DFT results

We ran r2SCAN+rVV10 on the reaction Si-H* + La(iPrCp)3 → Si-La(iPrCp)2* + iPrCpH (ligand exchange on a hydrogen-ended surface) on H:Si(100)-2×1 with both atoms of every dimer singly terminated (lateral cell size 1.18 nm²) (remark: not checked against measurements; crowded by its periodic images) and found that its intrinsic activation energy (adsorbed state to transition state) is 1.21 eV, its barrier height measured from the separated reactants is 0.23 eV and its reverse barrier from the adsorbed products is 0.09 eV.
When the band of the bend of CH bonded to two C and Co (the 5th highest in wavenumber of 6 such; 2 modes per cell) at the reacting site after the step CoCp(CO)2 → Co(C5H5)(CO)* + CO* on bare Ru(0001) (1.0 nm² cell) is calculated with rev-vdW-DF2 (remark: such values missed their lab check in r2SCAN+rVV10; the product may have lower forms), the ω$_{harm}$ (intensity-weighted mean) is 892 cm-1.
When the band of the Si-O stretch of OH bonded to Si (mixed with the bend of OH bonded to Si; motion of the slab's own bonds; the higher in wavenumber of 2 such; 2 modes per cell) at the reacting site before the step O-H* + (O)2MoCl3* → (O)3MoCl2* + HCl (earlier: MoCl5 binds at O-H and loses Cl as HCl, then the grafted group loses Cl as HCl to another O-H) on amorphous SiO$_2$ with a surface OH density of 4.1 nm⁻² (A$_{cell}$ = 1.5 nm²) is calculated with r2SCAN+rVV10 (remark: such values missed their lab check in r2SCAN+rVV10; one small patch, and a learned potential made the glass; noisy force constants), the minimum harmonic wavenumber among the band's modes is 928 cm-1 and the harmonic vibrational frequency of the band's highest mode is 947 cm-1.
We ran B3LYP-D4/C-PCM on the second intermediate in the aqueous cleavage of the Si-P bond of Si(OH)3-PH2 (a cluster model of phosphorus-doped silicon) by HF2⁻ (3 further explicit waters, etchant at 1 mol/L, associative path; at this point: with the bond broken and a new group on the center) and found that its r(Si–P_leaving) is 3.975 Å, its internuclear separation R(Si–F) of the new bond is 1.614 Å and its bond angle between the newly attached and departing groups is 153 degrees.
We ran DFT-r2SCAN on a periodically ordered alloy containing 1 Te_As per 8 As lattice sites in GaAs (F$\bar{4}$3m) (neutral Ga$_8$As$_7$Te supercell, space group F$\bar{4}$3m) and found that its average lattice parameter a referred to the host unit cell is 5.770 Å.
When outward migration of oxygen at the Rh(211) stepped surface (7 O adatoms per cell (9.9 nm⁻²), the most weakly bound one resurfacing from its preferred site at most 2.15 Å deep to its preferred surface site while the rest remain adsorbed) is calculated with RPBE + harmonic transition-state theory on rescaled rev-vdW-DF2 geometries and vibrations (remark: not checked against measurements; metastable, as a structure with another adatom moved lies lower; rough, as the saddle is mainly a motion of other atoms; the saddle leads to a state with another adatom moved; almost no barrier, so only a formal rate), the lg(k/s⁻¹) at 200 °C is 13.0, the lg(k/s⁻¹) at 300 °C is 13.1 and the lg(k/s⁻¹) at 400 °C is 13.1.
When 4H polytype SiC(11$\bar{2}$0), adsorbed I coverage 3.7 nm⁻² on the initially clean surface (A = 1.07 nm² per surface cell) is calculated with RPBE//r2SCAN+rVV10 (remark: r2SCAN+rVV10 missed its lab check on level shifts), the vacuum level offset between the modified and unmodified surfaces (modified minus unmodified), referenced to the bulk-like region of the slab is -0.22 eV.
We ran RPBE//r2SCAN+rVV10 on the reaction ZrBr* + F* + HBr(g) → ZrBr2* + HF(g) at a top Zr atom (originally bonded to 6 F) on amorphous ZrF4 (1.39 nm² cell) (remark: not checked against measurements; one site of one small amorphous model) and found that its reaction energy of the ligand's uptake is 0.74 eV.
When Mg at the coincidence interface of Ir(111) with β-Si3N4(0001) (one solute atom per 1.60 nm², matched at 25:3 surface cells, rotated by 30°, Si3N4 strained by 3.2% and 3.2%) is calculated with DFT-r2SCAN (remark: this method missed its lab check; an idealized interface, with no sites tried inside the Si3N4; the fracture surfaces are metastable; includes a transfer of charge that parted faces wouldn't have), the Rice-Wang change in cleavage work per impurity atom (negative when embrittling), impurity left on the Si$_3$N$_4$ side of the cleaved interface is 0.68 eV and the areal change in work of separation caused by the solute (negative if embrittling), solute on the Si$_3$N$_4$ fracture surface is 0.07 J/m^2.
We ran DFT-HSE06 on interstitial O near the interface of amorphous HfO2 on amorphous InGaZnO4 (3.2 Å into the amorphous HfO2 from interface 2, bonded to 1 Hf + 1 O at charge +2, bonded to 1 Ga + 2 In + 1 Zn at charge -2) (remark: one site in one model; its depth differs with its charge) and found that its total spin magnetization in charge state +1 is 1 μB, its nearest-neighbor distance of the O atom, to O, charge state +1 is 1.312 Å, its Q(O) from IAO analysis, charge state +1 is -0.30 e and its largest Hirshfeld-projected spin on any one atom, an O atom, charge state +1 is 0.48 μB.
When Sr on Hf's site next to interstitial Li in monoclinic HfO2 (P21/c) (charge 0, spin 1/2, about C1 symmetry, nucleus: Hf with 7 O at 2.02 to 2.21 Å, 2.2 Å from the atom with the most spin) is calculated with DFT-HSE06 (remark: this charge is never the stable one; the isotropic part lacks core polarization), the smallest-magnitude principal value of the ¹⁷⁷Hf hyperfine tensor is -8.64 MHz, the intermediate-magnitude principal value of the ¹⁷⁷Hf hyperfine tensor is -8.71 MHz and the ¹⁷⁷Hf principal hyperfine coupling constant (largest in magnitude) is -9.75 MHz.
When a defect pair of a substitutional Ca impurity at the Ga site and a substitutional Mn impurity at the Ga site in alpha-GaN (charge +1, spin 1, about Cs symmetry, nucleus: Ga with 4 N at 1.93 to 2.07 Å, 3.17 Å from the atom with the most spin) is calculated with PBEsol on HSE06 geometries, the ⁶⁹Ga quadrupole coupling constant is 28.3 MHz and the atomic spin population (Voronoi partitioning) is 0.009 electrons.
When vacancy-mediated La diffusion on the Y sublattice in cubic Y$_2$O$_3$ (path: the lowest for long-range travel, charge -3) is calculated with DFT-HSE06 (remark: not checked against measurements), the diffusion energy barrier is 2.84 eV.
When an isolated Al$_2$O$_3$(001) slab of 6 cation layers built from the θ phase (C2/m) (-2% biaxially strained bare slab, indexed to a 11.8 × 2.9 × 5.6 Å cell) is calculated with r2SCAN+rVV10 (remark: not checked against measurements; the k-mesh can miss a band edge), the ionization energy averaged over both surfaces is 8.73 eV, the E$_{vac}$ − E$_{CBM}$ averaged over both faces is 4.72 eV and the computed E$_g$ (counting any surface states) is 4.01 eV.
When the recoil ejection of Zr from the surface of fluorinated monoclinic ZrO$_2$(001) with a bridging-F coverage of 7.5 nm⁻² (Zr pushed directly away from the surface along its normal, 4 Zr-O and 2 Zr-F bonds holding it, 1.14 Å beneath the uppermost atom, 1.07 nm² cell at 0 K) is calculated with DFT-r2SCAN, the mean zirconium-oxygen bond length to the surface before the kick is 2.07 Å, the mean zirconium-fluorine bond length to the surface before the kick is 2.12 Å, the QTAIM charge of the kicked Zr atom prior to the kick is 2.66 e, the mean partial charge from Bader analysis on the fluorine attached to it before momentum transfer is -0.76 e and the mean partial charge from Bader analysis on the oxygen attached to it before momentum transfer is -1.29 e.
We ran r2SCAN with semicore states on an O atom (bonded to 1 In, 1 Ga and 1 Zn at 1.83 to 2.12 Å) in amorphous 3:2:1 indium-gallium-zinc oxide (pristine, quenched model 4) (remark: such values missed their lab check; a learned potential made the glass) and found that its ¹⁷O C_Q is 5.93 MHz.
We ran ωB97M-V//ωB97X-D3(BJ) on the gas-phase reaction Sn(CH$_3$O)$_2$Cl$_2$ + CH$_3$OH → Sn(CH$_3$O)$_3$Cl + HCl and found that its Eckart tunnelling correction κ for the highest-energy TS at 100 °C is 1, its Eckart tunnelling correction κ for the highest-energy TS at 200 °C is 1, its Eckart tunnelling correction κ for the highest-energy TS at 300 °C is 1 and its Eckart tunnelling correction κ for the highest-energy TS at 400 °C is 1.
We ran r2SCAN on r2SCAN+rVV10 geometries on an N atom (in C6H18HfN3; bonded to 2 C and Hf, and to Ti of the surface; one of 2 alike) of reacted HfCp(NMe2)3 (split into C6H18HfN3 (on Si and Ti) and C5H5 (on Ti)) on clean C54 TiSi$_2$(001) surface (θ = 0.64 nm⁻²) (remark: the thin slab distorts; the surface is metastable, as it has a lower form; other products may be lower) and found that its ground-state q$_{Bader}$(N) is -1.30 e, its Bader charge of N with the core hole (hole charge included) is -1.22 e, its Bader electrons gained by the adsorbate upon core-hole creation (overestimates the charge transfer) is 0.63 and its initial-state N 1s CLS range over like atoms (max − min) is 0.10 eV.
We ran HSE06 on r2SCAN geometries on an In atom (bonded to 6 O; 3.81 Å from the defect) at interstitial H (charge -1; as H on metal; nearest metals In at 1.8 Å, In at 2.0 Å, Ga at 2.4 Å, Ga at 3.3 Å and Ga at 3.6 Å) in amorphous In-Ga-O with In:Ga = 2:1 (remark: such values missed their lab check, which had only other elements; a learned potential made the glass; usually not the lowest form at this charge) and found that its ¹¹⁵In NQCC (C_Q) is 199 MHz.
When an extra Co atom in organosilicate glass (SiCOH) with one methyl group to three Si (charge 0, mean over cells) is calculated with r2SCAN+rVV10 on r2SCAN geometries (remark: not checked against measurements; the glass is a bond-switching model; an electronic state is unsure), the diffusion barrier for 10 Å of travel starting at the global-minimum site is 1.35 eV.
We ran ωB97M-V/SMD//B3LYP-D4 on the aqueous reaction HF + Ti(OH)3(OSiF3) → SiF4 + Ti(OH)4 (undissociated molecules at 1 mol/L in pure water, no explicit solvent) (remark: checked against only a few measurements; the continuum hydrates HF too weakly) and found that its Gibbs free energy change for the reaction at 25 °C is 5.2 kJ mol⁻¹ and its ΔE$_{rxn}$ (electronic) is 15.6 kJ mol⁻¹.
When a substitutional W impurity at the Si site in zinc-blende GeSi (F$\bar{4}$3m) (ordered cell, defect charge -1, 1 unpaired spin, no phonon scattering by free carriers) is calculated with r2SCAN + T-matrix and Boltzmann transport (remark: this method missed its lab check on dopants that give free carriers; leaves out scattering by the defect's spin or reorientation; the real, disordered material conducts heat much less well; the force constants are rough; sensitive to a small gap between the defect's levels), the κ$_{lat}$(300 K) at a defect concentration of 1×10¹⁷ cm⁻³ is 126 W/m-K, the κ$_{ph}$ (T = 300 K, n$_{def}$ = 1 × 10¹⁸ cm⁻³) is 113 W/m-K, the phonon thermal conductivity at room temperature and a defect density of 1 × 10¹⁹ cm⁻³ is 76.5 W/m-K, the κ$_{ph}$ (T = 300 K, N$_{def}$ = 1 × 10²⁰ cm⁻³) is 33.2 W/m-K and the lattice thermal conductivity at room temperature for a defect concentration of 1 × 10²¹ cm⁻³ is 10.8 W/m-K.
We ran HSE06 on r2SCAN geometries on an O atom (bonded to 3 In and 1 Zn; 3.29 Å from the defect) at interstitial H (charge -1; as H on metal; nearest metals Zn at 1.6 Å, Zn at 1.8 Å, Zn at 3.0 Å, Zn at 3.6 Å and Ga at 3.7 Å) in amorphous 3:1:2 indium-gallium-zinc oxide (remark: such values missed their lab check; a learned potential made the glass; usually not the lowest form at this charge; includes a lasting rearrangement of the glass) and found that its ¹⁷O C_Q is -1.30 MHz.
When a defect pair of antisite As on the B sublattice and a vacancy on the B sublattice in cubic BAs (F$\bar{4}$3m) (charge -1, atom: As with 3 B at 2.07 Å, 2.0 Å from the defect) is calculated with HSE06 ΔSCF on r2SCAN geometries (remark: such values missed their lab check; one k-point can split like atoms by about 0.3 eV), the As 3d BE shift vs. pristine crystal is -1.79 eV.
When the aqueous reaction of H$_2$SO$_4$ with Ti(OH)$_3$-NHTi(OH)$_3$ (a model cluster for the oxidised surface of titanium nitride) that breaks the Ti–N bond (1 M pre-complexed etchant, +3 explicit H2O, new metal-ligand bond forms first) is calculated with PBE0-D3(BJ)/SMD//B3LYP-D4 (remark: this method missed its lab check; the metal has fewer neighbors than in many solids, so may react far more easily than its film; the metal may hold too few waters; ωB97M-V's barriers on metals are below measured ones; forms with a further bridge, which can be much lower, were left out), the log10 of the reaction rate per bond in 1/s from the Eyring equation at 25 °C with the preassociated etchant complex at 1 M is 6.7.
When CH2OH adsorbed on Mo(110) precovered with 1.1 PhMe per nm² (1.75 nm² cell) is calculated with RPBE//rev-vdW-DF2 (remark: the same calculation in rev-vdW-DF2 missed its lab check on clean surfaces), the ΔE$_f$ (vs. CH$_4$(g), H$_2$O(g), H$_2$(g)) is 1.65 eV.
When the gas-phase reaction Ta(NH$_2$)I$_4$ + NH$_3$ → Ta(NH$_2$)$_2$I$_3$ + HI is calculated with r2SCAN-D4//ωB97X-D3(BJ) (remark: the same calculation in ωB97M-V missed its lab check on activation energies), the ΔH$_{TS}$ (298 K, singlet, step 2 of 2, vs. separated reactants) is 3.7 kJ mol⁻¹.
We ran BEEF-vdW on rev-vdW-DF2 geometries on an ordered monolayer of the carboxylic acid C13H26O2 (R-COOH → RCOO* + ½ H2, R = dodecyl) on bare (111)-oriented platinum surface (remark: not checked against measurements; a small difference, which magnifies errors) and found that its differential reaction energy per molecule from 3.75 to 4.28 molecules/nm² (negative = favorable) is -0.7 eV and its differential reaction energy per molecule from 4.28 to 5.00 molecules/nm² (negative = favorable) is 0.5 eV.
We ran optB88-vdW//rev-vdW-DF2 on the reaction Ni(tmeda)Cl2* → Ni(CH3N(CH3)CH2CHN(CH3)CH3)Cl2* + H* on Al/Ni-terminated NiAl(110) precovered with 5.5 C2H5 per nm² (1.64 nm² cell, tmeda: tetramethylethylenediamine) (remark: the same calculation in rev-vdW-DF2 missed its lab check on clean surfaces' barriers; the layer has a lower arrangement that the search missed; the layer rearranges into a higher form than its reference, and a lower one may exist; the search may have missed a lower arrangement of the layer; the barrier may be too low, as DFT didn't follow the whole path; only an estimate, as no saddle converged) and found that its forward activation barrier from the adsorbed reactant is 2.78 eV, its saddle-point energy with respect to the gaseous reactant is 1.55 eV and its E$_{TS}$(covered) − E$_{TS}$(clean), both relative to the gas phase is 1.03 eV.
We ran HSE06 on r2SCAN geometries on an O atom (bonded to 1 In and 2 Ga; 2.72 Å from the defect) at interstitial H (charge -1; as H on metal; nearest metals Ga at 1.6 Å, In at 2.3 Å, Ga at 3.0 Å, In at 3.1 Å and Ga at 3.2 Å) in amorphous In-Ga-O with In:Ga = 1:5 (remark: such values missed their lab check; a learned potential made the glass; usually not the lowest form at this charge) and found that its ¹⁷O C_Q is 5.96 MHz.
When oxygen vacancy near the a-HfO$_2$/a-SiO$_2$ interface (0.6 Å into the amorphous HfO2 from interface 2, total charge +2, reaction: H in the O vacancy + H on a nearby anion → the vacancy + H2) is calculated with DFT-r2SCAN (remark: one path at one site in one model; may include a change elsewhere in the stack; an end point may not be fully relaxed; the reactants have a lower arrangement; not checked against measurements), the forward barrier height is 1.21 eV.
When the etch step *TaOF2 + *F → TaOF3(g) (the Ta is an adatom, and takes F from the terrace) on Ta(110) with 7.3×10¹⁴ cm⁻² F adsorbed on the terrace (A = 1.23 nm² per surface cell) is calculated with r2SCAN+rVV10 (remark: not checked against measurements; the saddle may be that of another motion), the energy barrier is 0.65 eV, the reverse barrier from the adsorbed products is 0.14 eV and the overall barrier height with desorption, max(E$_j$ − E$_i$) for state j after state i is 3.45 eV.